| Compound | Case | Functional | Remark | Result |
|---|---|---|---|---|
| atomic N adsorbed on Rh(111) precovered with 7.9 NH per nm² | 1.01 nm² cell | RPBE//rev-vdW-DF2 | the same calculation in rev-vdW-DF2 missed its lab check on clean surfaces | formation energy (against NH3(g) and H2(g)) 2.11 eV; change in adsorption energy from the clean surface (positive if weaker) 1.34 eV |
| Ru(CH3CH)Cp(CO)2 adsorbed on Ru(10-15) | - | optB88-vdW//rev-vdW-DF2 | the same calculation in rev-vdW-DF2 missed its lab check; some starts fell apart, so it may be short-lived | formation energy (against Ru(s), CH4(g), H2O(g) and H2(g)) 7.76 eV |
| cyclo[C(CH2CH3)CH2CH2CH2CH2CH2] adsorbed on Mo(110) | - | r2SCAN+rVV10//rev-vdW-DF2 | the same calculation in rev-vdW-DF2 missed its lab check | formation energy (against CH4(g) and H2(g)) 5.36 eV |
| peroxo species hosting self-trapped holes (charge state +2) in amorphous InGaZnO4 from a 3 K/ps quench | on atoms within a few Å of an O site at the top of the valence band, originally bonded to Ga at 1.86 Å, Zn at 2.01 Å, Ga at 2.08 Å, Zn at 2.16 Å, Fermi level at the conduction band minimum, against the perfect film | DFT (r2SCAN) | a learned potential made the glass; not checked against measurements, and a related check on crystals missed; one site in one model; includes a lasting rearrangement of the glass; the holes would rather be in the valence band | formation energy (charge +2) 3.02 eV |